Calculated properties

formula & space group & system & functional & energy difference ΔE with respect to the unstrained lattice [meV atom⁻¹] & average in-plane stress (σ$_{xx}$ + σ$_{yy}$)/2 (tensile > 0) [GPa] \\
\hline
Cd$_{4}$Se$_{3}$S & #221 & (001) in-plane biaxial strain of +1% & LDA & 1.986 & 1.454 \\